crystal & symmetry & system & theory & remark & result \\
\hline
low-cristobalite SiO₂(101) (single-silanol coverage: 4.9 nm⁻²) & - & band of the Hf-O stretch of OH bonded to Hf (the higher in wavenumber of 2 such; one mode per cell) at the reacting site after the step O-HfCl2(OH)* + H2O → O-HfCl(OH)2* + HCl (earlier: HfCl4 binds at O-H and loses Cl as HCl, then H2O replaces the grafted group's Cl with OH, releasing HCl), slab model with a cell area of 1.6 nm² & r²SCAN+rVV10 & such values missed their lab check in r2SCAN+rVV10; the product may have lower forms; less sure, as it couples to atoms that were held & ν̃_harm 717 cm^-1; harmonic frequency ω of the deuterated analog (D for H) 694 cm^-1 \\
In–O bond cleavage in the indium silicate cluster model [In(OH)₃–OSi(OH)₃]⁻ by aqueous HCl & - & microsolvated by 3 additional H2O, c(preassociated etchant) = 1 mol/L, entering ligand first adds to the metal center & ωB97M-V/C-PCM//B3LYP-D4 & this method missed its lab check; the metal has fewer neighbors than in many solids, so may react far more easily than its film; the metal may hold too few waters; ωB97M-V's barriers on metals are below measured ones; forms with a further bridge, which can be much lower, were left out & Gibbs free energy barrier at 25 °C (largest rise from the reactants or any preceding minimum) 25.4 kJ/mol; log10 of the reaction rate per bond in 1/s from the Eyring equation at 25 °C with the preassociated etchant complex at 1 M 8.3 \\
GaN(101̄0) carrying 8.1 × 10¹⁴ HF cm⁻² on a termination of one OH per top Ga and one H per top N & - & removal of one surface atom as GaF3(g), in-plane supercell area: 0.99 nm2 & HSE06//r²SCAN+rVV10 & not checked against measurements; a rebuilt layer, which a real surface needn't reach; an upper bound & energy of removal at the most favourable site found, using surface ligands where any are needed 3.64 eV \\
CCC on Al/Ru-terminated RuAl(110) & - & - & r²SCAN+rVV10//rev-vdW-DF2 & the same calculation in rev-vdW-DF2 missed its lab check; the slab's lower magnetic state isn't used & formation energy ΔEf with respect to gaseous CH₄ and H₂ 5.09 eV \\
Si dangling bond with three Si back-bonds in the presence of added OH, near the HfSiO₄/Si(001) interface & - & interface 1 (HfSiO₄ on the upper Si(001) face), 0.7 Å into the Si & HSE06 & one site in one model; its depth differs with its charge & total spin magnetisation in charge state 0 0.00 μ_B \\
surface reaction Co(CH₃NC(CH₃)NCH₂)(Me-amd)(ads) → Co(Me-amd)(ads) + CH₃NC(CH₃)NCH₂(ads) on CoSi₂(110) (Co/Si termination) & - & Me-amd: N,N'-dimethylacetamidinate & optB88-vdW//rev-vdW-DF2 & the same calculation in rev-vdW-DF2 missed its lab check & activation energy (Ea) relative to the adsorbed reactant state 0.45 eV \\
S-site Mg in free-standing 2H-WS₂ single layer & - & - & r²SCAN+rVV10 & not checked against measurements & zero-charge formation energy relative to hcp Mg and alpha-S 3.50 eV \\
a-InGaZnO (In:Ga:Zn = 1:1:2) & - & metal with a share of the trapped electrons at interstitial H (charge -1; with two electrons trapped on metals) & LAK ΔSCF on r²SCAN geometries & not checked against measurements; a learned potential made the glass; most sites may ionize in a larger cell; some sites aren't minima in HSE06; most sites include a lasting rearrangement of the glass; most sites are probably less stable than at charge +1 & 1σ width of the In 3d core-level shift (CLS) distribution for the 29 sites where that species is In 0.32 eV \\
orthorhombic HfSi₂ & Cmcm & free-standing 3.89 nm thick (010) film, atomic layers: 26, termination: Si on Hf (both surfaces), as-cut outer layer spacing: 2.10 Å, temperature: 300 K, current direction: [001], projection: atomic spheres & r²SCAN & - & layer-resolved ballistic conductance fraction (layer 1 from the top, Si plane) 9.0 %; layer-resolved ballistic conductance fraction (layer 2 from the top, Hf plane) 8.5 %; layer-resolved ballistic conductance fraction (layer 3 from the top, Si plane) 1.5 %; layer-resolved ballistic conductance fraction (layer 4 from the top, Si plane) 1.2 %; layer-resolved ballistic conductance fraction (layer 5 from the top, Hf plane) 5.1 %; layer-resolved ballistic conductance fraction (layer 6 from the top, Si plane) 2.0 % \\
β-Ga₂O₃ & - & point defect Ag_{Ga}, charge 0, spin 1, on the Ga site with 6 O at a mean 2.00 Å, about Cs symmetry, nucleus: Ag with 6 O at 2.08 to 2.18 Å, part of the defect and with the most spin & HSE06 & transition-metal guests' couplings missed their lab check; the orbital term is left out, and may be large & axial component b of the ¹⁰⁷Ag hyperfine tensor (A∥ = A_iso + 2b) 3.01 MHz \\
4H-SiC & P6₃mc & V_{Si}–Fᵢ pair, 4H polytype, charge -3, Cs symmetry, local vibrational mode: the only one, mainly a stretch of C-F & r²SCAN & may lie within the host's longitudinal optical band & fraction of the mode's kinetic energy on a C atom 1.41 Å from the defect's F atom 0.60; KE(defect F)/KE(mode) 0.37; angle of the mode eigenvector to the crystallographic c axis at the defect's fluorine atom 69 ° \\
single Pt impurity atom in fluorosilicate glass (FSG) (SiOF) with 7% F & - & q = +2, midgap Fermi level, mean over the most stable site in each supercell & r²SCAN & not checked against measurements; the glass is a bond-switching model & solution energy referenced to bulk Pt 6.97 eV; solution energy relative to a free platinum atom 1.30 eV \\
product complex of the gas-phase ligand exchange Ir(acac)(CO)2 + TiCl4 → IrCl(CO)2 + Ti(acac)Cl3 & - & singlet; acac: acetylacetonate & PW6B95-D3(BJ)//ωB97X-D3(BJ) & not checked against measurements & ΔH_298 with respect to the isolated reactants -96.2 kJ/mol \\
amorphous In-Zn-O with In:Zn = 1:1 & - & Zn atom (bonded to 4 O; 2.49 Å from the defect) at interstitial H (charge +1; as a hydroxyl; nearest metals Zn at 2.5 Å, Zn at 2.5 Å, Zn at 2.5 Å, In at 2.7 Å and In at 2.8 Å) & LAK on r²SCAN geometries & such values missed their lab check; a learned potential made the glass; includes a lasting rearrangement of the glass & ⁶⁷Zn NQCC (C_Q) 13.8 MHz \\
HfO₂ (amorphous, 6.7 surface OH per nm²) & - & C atom (bonded to 2 H, and to O and 2 Hf of the surface) of intact adsorbed CH2, at a coverage of 0.84/nm² & r²SCAN ΔSCF on r²SCAN+rVV10 geometries & its lab check passed, but had no case like this; one small patch, and a learned potential made the glass; at best metastable, as a reacted form is lower; a bond of the surface opens & C 1s core ionization energy (relative to the vacuum level of the surface with no adsorbate, calibrated using one experimental peak) 288.90 eV \\
hexagonal HfB₂ & P6/mmm & vanadium atom occupying a Hf lattice site, chemical potentials bounded by the elemental phases or spontaneous vacancy formation, competing compounds not considered & r²SCAN & not checked against measurements; may not be converged with the cell's size & heat of solution of bulk vanadium at the Hf-rich limit 1.69 eV; heat of solution of bulk vanadium at the B-rich limit -1.52 eV \\
amorphous Ga-Zn oxide (Ga:Zn = 1:2) & - & O atom (bonded to 3 Ga; 2.68 Å from the defect) at an O vacancy holding two H (charge 0; as two H on metals; the missing O was bonded to 1 Ga and 3 Zn; nearest metals Zn at 2.0 Å, Ga at 2.2 Å, Zn at 2.3 Å, Zn at 2.3 Å and Ga at 3.3 Å) & r²SCAN & not checked against measurements; a learned potential made the glass; with the core hole its sign may differ & initial-state O 1s core-level binding energy shift relative to the O average in the defect-free film 0.61 eV; initial-state chemical shift of the O 1s XPS binding energy from the same atom's defect-free value -0.30 eV \\
interstitial O in amorphous In-Zn oxide (In:Zn = 1:5) & - & mean over sites & r²SCAN & a learned potential made the glass; not checked against measurements; it may sooner change its charge at most sites; a lower hop is often missed & lowest single-hop barrier (charge -2, the spare oxide ion moves on) 1.12 eV; lowest single-hop barrier (charge 0, the O-O bond passes to another pair of O) 0.94 eV \\
reaction Zr(CH3O)(MeCp)2(CH3)* → Zr(CH3O)(MeCp)(CH3)* + (MeCp)* on Si-terminated ZrSi2(021) (axes c < a < b) & - & - & harmonic transition-state theory on RPBE//rev-vdW-DF2 & the saddle is mainly another motion than the bond's breaking & log10 of the forward rate coefficient in s⁻¹ at 200 °C -14.6; log10 of the forward rate coefficient in s⁻¹ at 300 °C -10.1; log10 of the forward rate coefficient in s⁻¹ at 400 °C -6.8; base-10 logarithm of the per-site reverse rate constant in s⁻¹ at 300 °C and unit coverages -8.5; log10 of the reaction probability per gas-surface collision at 300 °C -30.7 \\
the aqueous conversion of [CdBr(H2O)5]⁺ (distorted octahedral, singlet) to [CdBr(H2O)3]⁺ (tetrahedral, singlet) & - & balanced by liquid water & LC-ωPBE-D3(BJ)/SMD//B3LYP-D4 with no outer waters & not checked against measurements & standard free energy change ΔG° at 25 °C 6.1 kJ/mol \\
In₂O₃ in the amorphous phase & - & O atom (of a hydroxyl; neighbours In at 2.15 Å (which has 6 O), In at 2.20 Å (6 O), In at 2.29 Å (6 O); H at 0.978 Å; 0.98 Å from the defect) at interstitial H (charge -1; as a hydroxyl; nearest metals In at 2.6 Å, In at 2.7 Å, In at 2.7 Å, In at 2.7 Å and In at 2.9 Å) & HSE06 ΔSCF on r²SCAN geometries & a learned potential made the glass; it may ionize in a larger cell; metals trap two of the electrons, and in HSE06 such forms are almost never as stable as charge +1; without the cell's charged background, about 0.2 eV higher per unit of positive charge & O 1s binding energy relative to the average for oxygen in the defect-free film 1.86 eV \\
amorphous In-Ga-O with In:Ga = 1:5 & - & O atom (bonded to 3 Ga; 3.05 Å from the defect) at an O vacancy holding one H (charge +1; as H on metal; the missing O was bonded to 1 In and 2 Ga; nearest metals Ga at 1.7 Å, In at 2.1 Å, Ga at 2.3 Å, Ga at 3.2 Å and Ga at 3.4 Å) & r²SCAN & not checked against measurements; a learned potential made the glass; without the cell's charged background, about 0.2 eV higher per unit of positive charge; with the core hole its sign may differ & initial-state O 1s core-level binding energy shift relative to the O average in the defect-free film 0.47 eV; initial-state chemical shift of the O 1s XPS binding energy from the same atom's defect-free value 0.31 eV \\
alpha-Al₂O₃ & - & point defect W_{Al}, net magnetization 1 μB (q = -2), 0 μB (q = -3) & HSE06 + one-dimensional multiphonon theory & one charge is never the lowest (negative U); one vibration describes it poorly; a lower state was found; depends on where the coupling is taken; such values missed their lab check badly, and real capture can be far faster & σn(T = 300 K) for direct multiphonon capture of an electron at a defect of charge -2 2.9e-23 cm²; σn(T = 450 K) for direct multiphonon capture of an electron at a defect of charge -2 1.3e-21 cm²; direct multiphonon electron capture coefficient at room temperature for the defect in charge state -2 5.4e-16 cm³/s; thermal activation energy of σn near 300 K, electron capture at q = -2 0.28 eV \\
the reactant complex of the gas-phase protolysis SnCl2 + CH3CH2OH → Sn(CH3CH2O)Cl + HCl & - & singlet & r²SCAN-D4//ωB97X-D3(BJ) & not checked against measurements & ΔH_298 with respect to the isolated reactants -78.6 kJ/mol \\